When an O atom (bonded to 1 In, 1 Ga and 1 Zn; 2.77 Å from the defect) at an O vacancy holding one H (charge +1; as H on metal; the missing O was bonded to 1 In, 1 Ga and 1 Zn; nearest metals In at 1.7 Å, Zn at 2.1 Å, Ga at 2.4 Å, In at 3.2 Å and In at 3.4 Å) in amorphous phase of In-Ga-Zn-O with 2:3:1 cation stoichiometry is calculated with DFT (r2SCAN) (remark: such values missed their lab check; a learned potential made the glass; includes a lasting rearrangement of the glass), the ¹⁷O QCC (C_Q) is 3.87 MHz and the asymmetry parameter of the nuclear quadrupole interaction is 0.51.
We ran LAK on r2SCAN geometries on an O atom (bonded to 1 In and 2 Ga; 2.75 Å from the defect) at an O vacancy holding one H (charge +1; as H on metal; the missing O was bonded to 2 In and 1 Ga; nearest metals Ga at 1.7 Å, In at 2.2 Å, In at 2.3 Å, In at 3.6 Å and In at 3.7 Å) in amorphous InGaO_x (In/Ga = 1/1) (remark: such values missed their lab check; a learned potential made the glass) and found that its ¹⁷O QCC (C_Q) is 5.60 MHz.
When an O atom (bonded to 1 In, 1 Ga and 1 Zn; 3.37 Å from the defect) at interstitial H (charge -1; as a hydroxyl; nearest metals Zn at 2.5 Å, Zn at 2.6 Å, In at 2.8 Å, Ga at 2.9 Å and Zn at 3.1 Å) in low-density a-InGaZnO4 model with ρ = 5.24 g·cm⁻³ is calculated with LAK on r2SCAN geometries (remark: such values missed their lab check; a learned potential made the glass; the structure isn't a minimum in HSE06; metals trap two of the electrons, and in HSE06 such forms are almost never as stable as charge +1), the ¹⁷O QCC (C_Q) is -4.94 MHz.
When an O atom (bonded to 1 In and 2 Ga; 3.57 Å from the defect) at interstitial H (charge -1; as a hydroxyl; nearest metals In at 2.5 Å, In at 2.5 Å, In at 2.5 Å, Ga at 2.9 Å and Ga at 3.1 Å) in amorphous In-Ga oxide (In:Ga = 1:2) is calculated with HSE06 on r2SCAN geometries (remark: such values missed their lab check; a learned potential made the glass; metals trap two of the electrons, and in HSE06 such forms are almost never as stable as charge +1; includes a lasting rearrangement of the glass), the ¹⁷O QCC (C_Q) is 3.42 MHz.
When an O atom (of a hydroxyl; neighbours In at 2.25 Å (which has 3 O), In at 2.27 Å (6 O), In at 2.34 Å (6 O); H at 0.986 Å; 0.99 Å from the defect) at interstitial H (charge -1; as a hydroxyl; nearest metals In at 2.3 Å, Zn at 2.5 Å, In at 2.5 Å, In at 2.7 Å and Zn at 3.0 Å) in amorphous phase of In-Ga-Zn-O with 5:1:3 cation stoichiometry is calculated with HSE06 on r2SCAN geometries (remark: such values missed their lab check; a learned potential made the glass; metals trap two of the electrons, and in HSE06 such forms are almost never as stable as charge +1; includes a lasting rearrangement of the glass), the ¹⁷O QCC (C_Q) is -4.07 MHz and the asymmetry parameter of the nuclear quadrupole interaction is 0.14.
When an O atom (neighbours Zn at 1.93 Å (which has 4 O), Zn at 1.93 Å (4 O), Zn at 1.93 Å (4 O); 3.76 Å from the defect) at an O vacancy holding one H (charge +1; as H on metal; the missing O was bonded to 1 Ga and 2 Zn; nearest metals Ga at 1.7 Å, Zn at 1.9 Å, Zn at 2.1 Å, Ga at 3.2 Å and Zn at 3.2 Å) in amorphous Ga-Zn oxide (Ga:Zn = 1:5) is calculated with LAK on r2SCAN geometries (remark: such values missed their lab check; a learned potential made the glass), the ¹⁷O QCC (C_Q) is 4.69 MHz and the asymmetry parameter of the nuclear quadrupole interaction is 0.63.
We ran DFT (r2SCAN) on an O atom (bonded to 3 In and 1 Ga at 1.85 to 2.38 Å) in amorphous phase of In-Ga-Zn-O with 10:1:1 cation stoichiometry (undefected host, quenched structure no. 5) (remark: such values missed their lab check; a learned potential made the glass) and found that its ¹⁷O QCC (C_Q) is -3.80 MHz and its asymmetry parameter of the nuclear quadrupole interaction is 0.69.
When an O atom (bonded to 3 Ga; 3.79 Å from the defect) at an O vacancy holding one H (charge +1; as H on metal; the missing O was bonded to 3 Ga; nearest metals Ga at 1.8 Å, Ga at 1.8 Å, Ga at 2.0 Å, Zn at 2.9 Å and Ga at 3.0 Å) in amorphous GaZnO_x (Ga/Zn = 5/1) is calculated with DFT (r2SCAN) (remark: such values missed their lab check; a learned potential made the glass), the ¹⁷O QCC (C_Q) is 5.45 MHz and the asymmetry parameter of the nuclear quadrupole interaction is 0.87.
When an O atom (bonded to 2 Ga and 1 Zn at 1.88 to 2.01 Å) in amorphous In-Ga-Zn oxide (In:Ga:Zn = 1:2:1) (defect-free, quenched sample 8) is calculated with HSE06 on r2SCAN geometries (remark: such values missed their lab check; a learned potential made the glass), the ¹⁷O QCC (C_Q) is 5.11 MHz.
We ran DFT (r2SCAN) on an O atom (bonded to 4 In; 3.42 Å from the defect) at interstitial H (charge -1; as a hydroxyl; nearest metals In at 2.5 Å, In at 2.7 Å, In at 2.9 Å, In at 2.9 Å and In at 3.1 Å) in amorphous In2O3 (remark: such values missed their lab check; a learned potential made the glass; the structure isn't a minimum in HSE06; it may ionize in a larger cell; metals trap two of the electrons, and in HSE06 such forms are almost never as stable as charge +1) and found that its ¹⁷O QCC (C_Q) is 1.96 MHz and its asymmetry parameter of the nuclear quadrupole interaction is 0.32.
When an O atom (bonded to 3 In and 1 Ga; 3.38 Å from the defect) at interstitial H (charge -1; as H on metal; nearest metals Ga at 1.6 Å, Ga at 2.9 Å, In at 3.0 Å, Zn at 3.5 Å and Ga at 3.5 Å) in amorphous phase of In-Ga-Zn-O with 3:2:1 cation stoichiometry is calculated with LAK on r2SCAN geometries (remark: such values missed their lab check; a learned potential made the glass; usually not the lowest form at this charge), the ¹⁷O QCC (C_Q) is 3.52 MHz.
We ran DFT (r2SCAN) on an O atom (bonded to 4 In; 3.04 Å from the defect) at an O vacancy holding one H (charge +1; as H on metal; the missing O was bonded to 4 In; nearest metals In at 2.1 Å, In at 2.2 Å, In at 2.4 Å, In at 2.8 Å and Zn at 3.7 Å) in amorphous InZnO_x (In/Zn = 2/1) (remark: such values missed their lab check; a learned potential made the glass; the structure isn't a minimum in HSE06) and found that its ¹⁷O QCC (C_Q) is 2.50 MHz and its asymmetry parameter of the nuclear quadrupole interaction is 0.47.
When an O atom (bonded to 3 In and 1 Zn; 2.96 Å from the defect) at an O vacancy holding one H (charge -1; as H on metal; the missing O was bonded to 3 In and 1 Zn; nearest metals In at 2.2 Å, In at 2.2 Å, Zn at 2.3 Å, In at 2.3 Å and In at 3.1 Å) in amorphous InZnO_x (In/Zn = 1/2) is calculated with DFT (r2SCAN) (remark: such values missed their lab check; a learned potential made the glass; it may ionize in a larger cell; metals trap two of the electrons, and in HSE06 such forms are almost never as stable as charge +1), the ¹⁷O QCC (C_Q) is 1.85 MHz and the asymmetry parameter of the nuclear quadrupole interaction is 0.45.
When an O atom (bonded to 3 Ga; to 2 Ga and 1 Zn without the defect; 3.67 Å from the defect) at an O vacancy holding one H (charge -1; as H on metal; the missing O was bonded to 2 Ga and 2 Zn; nearest metals Ga at 1.8 Å, Zn at 2.1 Å, Zn at 2.1 Å, Ga at 2.4 Å and Ga at 3.3 Å) in amorphous Ga-Zn oxide (Ga:Zn = 2:1) is calculated with DFT (r2SCAN) (remark: such values missed their lab check; a learned potential made the glass; metals trap two of the electrons; includes a lasting rearrangement of the glass), the ¹⁷O QCC (C_Q) is -3.52 MHz and the asymmetry parameter of the nuclear quadrupole interaction is 0.76.
When an O atom (bonded to 3 Ga; 2.94 Å from the defect) at an O vacancy (charge 0; the missing O was bonded to 3 Ga; nearest metals Ga at 1.4 Å, Ga at 1.6 Å, Ga at 2.8 Å, Ga at 3.2 Å and Ga at 3.4 Å) in amorphous InGaO_x (In/Ga = 1/5) is calculated with HSE06 on r2SCAN geometries (remark: such values missed their lab check; a learned potential made the glass), the ¹⁷O QCC (C_Q) is 6.09 MHz.
We ran LAK on r2SCAN geometries on an O atom (bonded to 1 In and 3 Zn; 3.33 Å from the defect) at two interstitial H from a split H2 (charge 0; as one H on metal and a hydroxyl; the metals nearest to either H are Zn at 1.6 Å, Zn at 1.7 Å, Zn at 2.5 Å, Zn at 2.5 Å and In at 2.7 Å) in amorphous InZnO_x (In/Zn = 1/3) (remark: such values missed their lab check; a learned potential made the glass; includes a lasting rearrangement of the glass) and found that its ¹⁷O QCC (C_Q) is 2.84 MHz.
When an O atom (neighbours In at 2.06 Å (which has 6 O), In at 2.09 Å (5 O), In at 2.11 Å (6 O); 2.67 Å from the defect) at an O vacancy with one H 3.7 Å away (charge -1; as H on metal; the missing O was bonded to 3 In; the metals nearest to the vacant site are In at 1.9 Å, In at 2.0 Å, In at 2.4 Å, In at 2.7 Å and Zn at 4.0 Å) in amorphous InZnO_x (In/Zn = 5/1) is calculated with HSE06 on r2SCAN geometries (remark: such values missed their lab check; a learned potential made the glass; the structure isn't a minimum in HSE06; it may ionize in a larger cell; metals trap two of the electrons, and in HSE06 such forms are almost never as stable as charge +1), the ¹⁷O QCC (C_Q) is 4.09 MHz and the asymmetry parameter of the nuclear quadrupole interaction is 0.56.
When an O atom (bonded to 3 In and 1 Ga; 2.58 Å from the defect) at interstitial H (charge -1; as a hydroxyl; nearest metals In at 2.5 Å, In at 2.6 Å, In at 2.7 Å, Ga at 2.8 Å and Ga at 3.1 Å) in amorphous InGaO_x (In/Ga = 2/1) is calculated with HSE06 on r2SCAN geometries (remark: such values missed their lab check; a learned potential made the glass; metals trap two of the electrons, and in HSE06 such forms are almost never as stable as charge +1; includes a lasting rearrangement of the glass), the ¹⁷O QCC (C_Q) is -1.75 MHz.
We ran HSE06 on r2SCAN geometries on an O atom (bonded to 2 In and 1 Ga at 1.86 to 2.17 Å) in amorphous phase of In-Ga-Zn-O with 4:1:1 cation stoichiometry (undefected host, quenched structure no. 7) (remark: such values missed their lab check; a learned potential made the glass) and found that its ¹⁷O QCC (C_Q) is 6.03 MHz.
We ran DFT (r2SCAN) on an O atom (bonded to 1 Ga and 2 Zn at 1.83 to 1.98 Å) in amorphous GaZnO_x (Ga/Zn = 1/1) (undefected host, quenched structure no. 3) (remark: such values missed their lab check; a learned potential made the glass) and found that its ¹⁷O QCC (C_Q) is 3.21 MHz and its asymmetry parameter of the nuclear quadrupole interaction is 0.72.
When an O atom (bonded to 4 Zn; to 1 Ga and 2 Zn without the defect; 3.64 Å from the defect) at interstitial H (charge -1; as a hydroxyl; nearest metals Ga at 2.4 Å, Ga at 2.5 Å, Zn at 2.8 Å, Ga at 2.8 Å and Zn at 3.3 Å) in amorphous GaZnO_x (Ga/Zn = 1/2) is calculated with LAK on r2SCAN geometries (remark: such values missed their lab check; a learned potential made the glass; it may ionize in a larger cell; metals trap two of the electrons, and in HSE06 such forms are almost never as stable as charge +1; includes a lasting rearrangement of the glass), the ¹⁷O QCC (C_Q) is 2.77 MHz.
When an O atom (bonded to 2 In and 1 Ga; 3.49 Å from the defect) at interstitial H (charge -1; as a hydroxyl; nearest metals In at 2.3 Å, In at 2.4 Å, In at 2.7 Å, In at 2.9 Å and In at 2.9 Å) in amorphous InGaO_x (In/Ga = 3/1) is calculated with LAK on r2SCAN geometries (remark: such values missed their lab check; a learned potential made the glass; metals trap two of the electrons, and in HSE06 such forms are almost never as stable as charge +1), the ¹⁷O QCC (C_Q) is 5.35 MHz.
We ran HSE06 on r2SCAN geometries on an O atom (bonded to 3 In and 1 Zn at 2.17 to 2.27 Å) in amorphous phase of In-Ga-Zn-O with 2:1:3 cation stoichiometry (undefected host, quenched structure no. 4) (remark: such values missed their lab check; a learned potential made the glass) and found that its ¹⁷O QCC (C_Q) is -2.03 MHz.
We ran HSE06 on r2SCAN geometries on an O atom (bonded to 1 In, 1 Ga and 2 Zn; to 1 Ga and 2 Zn without the defect; 3.65 Å from the defect) at an O vacancy (charge +2; the missing O was bonded to 2 In and 2 Zn; nearest metals Zn at 1.8 Å, In at 2.3 Å, In at 2.3 Å, Zn at 2.8 Å and Ga at 3.3 Å) in amorphous phase of In-Ga-Zn-O with 1:1:2 cation stoichiometry (remark: such values missed their lab check; a learned potential made the glass) and found that its ¹⁷O QCC (C_Q) is -1.60 MHz.
When an O atom (bonded to 3 In and 1 Zn at 1.98 to 2.22 Å) in amorphous In-Ga-Zn oxide (In:Ga:Zn = 3:1:1) (defect-free, quenched sample 8) is calculated with HSE06 on r2SCAN geometries (remark: such values missed their lab check; a learned potential made the glass; the sign means little, as η is near 1), the ¹⁷O QCC (C_Q) is -1.01 MHz.
We ran HSE06 on r2SCAN geometries on an O atom (bonded to 1 In and 3 Zn at 1.98 to 2.16 Å) in amorphous phase of In-Ga-Zn-O with 1:1:4 cation stoichiometry (undefected host, quenched structure no. 6) (remark: such values missed their lab check; a learned potential made the glass) and found that its ¹⁷O QCC (C_Q) is -2.10 MHz.
We ran LAK on r2SCAN geometries on an O atom (bonded to 3 Ga; 2.95 Å from the defect) at an O vacancy with one H 2.6 Å away (charge -1; as H on metal; the missing O was bonded to 1 In and 2 Ga; the metals nearest to the vacant site are Ga at 1.4 Å, In at 1.9 Å, Ga at 2.1 Å, Zn at 3.1 Å and Ga at 3.4 Å) in amorphous phase of In-Ga-Zn-O with 1:4:1 cation stoichiometry (remark: such values missed their lab check; a learned potential made the glass; metals trap two of the electrons, and in HSE06 such forms are almost never as stable as charge +1) and found that its ¹⁷O QCC (C_Q) is 5.80 MHz.